Crystal  Case  Functional  ⁹¹Zr nuclear quadrupole coupling constant (NQCC) [MHz]  Spin density integrated over the atom's Voronoi cell [electrons]
monoclinic zirconium dioxide  Cl incorporated on the O sublattice paired with N incorporated on the O sublattice (Cl$_{O}$–N$_{O}$), charge +3, spin 1/2, on the O site with 3 Zr at a mean 2.09 Å and the O site with 3 Zr at a mean 2.09 Å, about C1 symmetry, nucleus: Zr with 7 O at 2.07 to 2.29 Å, 3.02 Å from the atom with the most spin  PBEsol on HSE06 geometries  -41.1  0.009